| compound | case | functional | remark | thermochemical threshold energy at 0 K [eV] |
|---|---|---|---|---|
| dissociative electron ionisation of isolated CF3CF2CH3 (products: CH3CF2, CF3⁺, 2 e⁻) | parent molecule: 1,1,1,2,2-pentafluoropropane | B2GP-PLYP-D3(BJ)//ωB97X-D3(BJ) | this method's mean absolute error is over its lab check's limit | 13.03 |